DFT results

Within ωB97X-D3(BJ), gaseous InMe2(OMe) (name: methoxodimethylindium) is found to have a Hirshfeld atomic charge of In of 0.66 e, a charge per CH3 ligand (Hirshfeld) of -0.15 e and a methoxo ligand charge (Hirshfeld) of -0.35 e.

gaseous InMe(OH2)⁺ (doublet, cation of: aqua(methyl)indium) was studied in ωB97X-D3(BJ), where its Hirshfeld atomic charge of In equals 0.70 e, its Hirshfeld charge of the methyl ligand equals 0.07 e, its Hirshfeld charge on the aqua ligand equals 0.23 e, its spin population (Hirshfeld) of the indium atom equals 0.55, its net Hirshfeld spin population (α − β) on Me equals 0.43 and its Hirshfeld spin population on the aqua ligand equals 0.02.